Task: estimate the r²SCAN+SOC result for a S atom occupying a B lattice site (SB) in trigonal Ca3Pd9B2Ge [P-3m1] (on 1 of 4 sublattice sites).
Answer: N(E) within ~0.4 eV of E_F 0.312 states/eV per atom

Task: estimate the r²SCAN result for a neutral Mn vacancy in Heusler Co2MnGa [Fm-3m] (32-atom cell).
Answer: N(E) within ~0.4 eV of E_F 0.767 states/eV per atom, spin polarization P close to the Fermi level -23.81 %, total spin moment per cell 37.55 Bohr magnetons and largest local magnetic moment (spin contribution) 3.104 Bohr magnetons

Task: estimate the GGA-PBEsol result for tetragonal Al3PAs2(100) [I-4m2] (4.0 Å slab).
Answer: mean nearest-neighbor separation 2.357 Å, distance between the top and bottom atomic planes of the slab 2.635 Å and shortest nearest-neighbor distance 2.295 Å

Task: estimate the PET-OMat-S (machine-learned potential) result for the (100) surface of Sc3Pt2Al [Immm] (3.5 Å film).
Answer: specific surface energy 1.20 J m⁻²

Q: What does DFT-LDA give for a Ru atom occupying a Ta lattice site (RuTa) in monoclinic Ta2PdS6 [C2/m] (on 1 of 6 sublattice sites) (remark: doubtful: it includes the strain energy of another functional's geometry)?
A: The substitutional energy is 3.03 eV.

Task: estimate the HSE result for a (11-20) slab of ScMoC2 (film thickness ~8 Å, plane indexed on the ordered lattice, Hf replacing the outermost Sc atoms).
Answer: computed band gap E_g 0.00 eV

Task: estimate the HSE result for Ge substituting for Sb in Cu3SbS4 [Pmn21] (1 in 4).
Answer: N(E) within ~0.4 eV of E_F 0.214 states/eV per atom

Q: What does r²SCAN give for a neutral Fe vacancy (VFe) in tetragonal Cr2FeRhN [P4/mmm] (periodic cell with 30 atoms)?
A: The N(E) within ~0.4 eV of E_F is 0.895 states/eV per atom, the spin polarization P close to the Fermi level is 7.45 %, the total spin moment per cell is 43.97 Bohr magnetons and the largest local magnetic moment (spin contribution) is 3.052 Bohr magnetons.

Task: estimate the SevenNet-0 (machine-learned potential) result for a neutral Mn antisite on the Ru site (MnRu) in tetragonal MnRu2As [P4/mmm] (32-atom supercell, referenced to the pure elements).
Answer: formation energy 0.15 eV

Task: estimate the r²SCAN result for an In atom occupying an Au lattice site (InAu) (site 1 of 2) in orthorhombic La2Au3Ag [Fmmm] (on 1 of 18 sublattice sites).
Answer: a-axis lattice constant 7.411 Å, b-axis lattice constant 9.511 Å, lattice parameter c 16.61 Å, mean dopant–neighbour distance over the 3 closest atoms 2.727 Å and volumetric strain based on volume per atom 0.176 %

Q: What does GGA-PBEsol give for Sc substituting for Mg (4-fold site) in Mg2SiO4 [Cmc21] (1 in 12)?
A: The substitutional energy is 0.75 eV.

Task: estimate the r²SCAN+SOC result for a Pb atom occupying an Ag lattice site (PbAg) (10-fold site) in triclinic LaAg9Zn3 [P-1] (on 1 of 18 sublattice sites) (remark: doubtful: it includes the strain energy of another functional's geometry).
Answer: substitutional energy 0.47 eV

Task: estimate the GGA-PBEsol result for RuCoCu2Al5 [Imm2].
Answer: N(E) within ~0.2 eV of E_F 0.562 states/eV per atom, spin polarization P close to the Fermi level -3.39 % and largest local magnetic moment (spin contribution) 1.003 Bohr magnetons

Task: estimate the r²SCAN result for tetragonal Sc4TiN5(110) [I4/mmm] (6.6 Å slab).
Answer: mean nearest-neighbor separation 2.151 Å, distance between the top and bottom atomic planes of the slab 4.443 Å and shortest nearest-neighbor distance 1.980 Å

Task: estimate the HSE result for Zn substituting for Cd (site 3 of 4) in Cd2SeTe [Cm] (1 in 16).
Answer: computed max. energy gap near E_F 1.317 eV and computed energy of the lowest unoccupied state relative to the highest occupied state 1.317 eV

Q: What does PET-OMat-S (machine-learned potential) give for the (100) surface of V2MoO6 [P42/mnm] (4.7 Å film)?
A: The specific surface energy is 1.15 J m⁻².

Task: estimate the r²SCAN result for a (110) slab of Zr3RhN (film thickness ~9 Å, plane indexed on the ordered lattice, Ti replacing the outermost Zr atoms).
Answer: electron work function 3.49 eV

Task: estimate the GGA-PBEsol result for monoclinic In4AlP4Sb(11-20) [Cm] (6.3 Å slab).
Answer: computed band gap E_g 0.41 eV

Q: What does HSEsol give for a (010) slab of V4Ni2P3 (~10 Å slab cut parallel to {10-10} of the hexagonal parent structure, with W occupying the outermost V sites)?
A: The N(E) within ~0.2 eV of E_F is 0.367 states/eV per atom.

Q: What does HSE give for the (010) surface of TiCoP [Pnma] (3.5 Å film)?
A: The electron work function is 4.38 eV.

Task: estimate the GW (G₀W₀@HSE06) result for monoclinic Al3B3N5P [Cm] (remark: doubtful: a reported test of magnetic order or of stability may not show what is said of it).
Answer: computed max. energy gap near E_F 3.321 eV and computed energy of the lowest unoccupied state relative to the highest occupied state 3.321 eV

Q: What does PET-OMat-S (machine-learned potential) give for monoclinic Ga4AlP3Sb2(010) [Cm] (4.0 Å slab)?
A: The specific surface energy is 0.46 J m⁻².

Q: What does r²SCAN give for rhombohedral Co2PdNi2 [R-3m]?
A: The a-axis lattice constant is 2.559 Å, the lattice parameter c is 30.81 Å, the theoretical density is 9.743 g/cm3, the mean nearest-neighbor separation is 2.472 Å and the shortest nearest-neighbor distance is 2.450 Å.

Q: What does GGA-PBEsol give for a neutral Ca vacancy (VCa) in tetragonal CaSO4 [I41/a] (periodic cell with 24 atoms)?
A: The total spin moment per cell is 2 Bohr magnetons and the largest local magnetic moment (spin contribution) is 0.184 Bohr magnetons.

Q: What does DFT-LDA give for a Ge atom occupying a C lattice site (Ge_C) (next to 3 Ta and 3 Ti) in rhombohedral Ta3Ti2V2C7 [R-3m] (with 14.3% germanium)?
A: The N(E) within ~0.4 eV of E_F is 0.436 states/eV per atom.

Task: estimate the r²SCAN result for an As atom occupying a P lattice site (AsP) (site 1 of 4) in monoclinic HgGa4P4Se [Cm] (on 1 of 12 sublattice sites).
Answer: substitutional energy 0.09 eV

Task: estimate the r²SCAN result for tetragonal CoPd2Al3 [P4/mmm].
Answer: net magnetization 0.09 μ_B/atom

Task: estimate the optB88-vdW result for an ultrathin sheet of monoclinic Zr2TiS4Se2 [Cm] (1 ML) (remark: doubtful).
Answer: CBM effective mass 0.56 mₑ

Task: estimate the HISS result for the (100) surface of HfNi8 [I4/mmm] (7.6 Å film) (remark: doubtful).
Answer: electron work function 4.39 eV

Task: estimate the PET-OMat-S (machine-learned potential) result for cubic LaNiBi(110) [F-43m] (11.7 Å slab).
Answer: specific surface energy 0.81 J m⁻²

Task: estimate the HSE result for a neutral Nb vacancy (VNb) in tetragonal Hf4NbN4 [I4/m] (periodic cell with 36 atoms).
Answer: N(E) within ~0.4 eV of E_F 0.235 states/eV per atom

Q: What does HISS give for orthorhombic SrSn2Se3(010) [Pmc21] (11.0 Å slab)?
A: The electron affinity is 3.59 eV.